First-principles data

an O vacancy with 2 N replacing 2 neighboring O near the a-SiO2/a-InGaZnO4 interface (model 2) (0.5 Å into the a-InGaZnO4 from interface 2) was studied in r2SCAN meta-GGA (remark: one site in one model; the glass itself may hold the carrier; involves a charge at which two N have bonded as N2 or its anion; the defect moves or rebonds away from this site; a nearby site is lower; a lower state of another sort isn't counted; includes a wider rearrangement of the stack; an unsure charge correction; the same calculation in HSE06 missed its lab check), where its (+5/+3) charge transition level above the VBM of amorphous InGaZnO4 equals 0.98 eV.

N_O with added F near the a-Al2O3/a-InGaZnO4 interface (0.2 Å into the a-InGaZnO4 from interface 1) was studied in HSE06 hybrid DFT (remark: one site in one model; one charge is only metastable; the glass itself may hold the carrier; includes a wider rearrangement of the stack; an unsure charge correction; its depth differs with its charge; this method missed its lab check), where its (+5/+4) charge transition level above the VBM of amorphous InGaZnO4 equals -0.01 eV.